First-principles data

- NH2 adsorbed at the fluorinated (-111) face of monoclinic HfO2, 18.3 F per square nanometre, undissociated, 0.76 molecules/nm²: ωB97M-V//r2SCAN+rVV10 (remark: not checked against measurements; the surface is metastable, as it has a lower form; a bond of the surface opens) adsorption energy (negative if bound) -1.14 eV
- MoF6 adsorbed on fluorinated β-Ga2O3(010) with 2.9 terminal and 8.7 bridging F per nm², undissociated, 0.73 molecules/nm²: RPBE-D3//r2SCAN+rVV10 (remark: not checked against measurements; the surface is metastable, as it has a lower form) adsorption energy (negative if bound) -0.14 eV